First-principles data

KRb3Sr4Bi4 in I4mm, +1.2% biaxial strain in the (001) plane
functional: SevenNet-0+D3(BJ) (machine-learned potential)
remark: doubtful: it relaxed to a cell whose proportions differ from the given one's by over 8%
strain energy per atom: 1.117 meV/atom
half-trace of the in-plane stress tensor (compression negative): 0.327 GPa

GaAlNP in P3m1, uniaxially strained by -0.75% along [11-20]
functional: optB88-vdW
strain energy per atom: 0.365 meV/atom
stress along the uniaxial loading direction (positive for tension): -1.121 GPa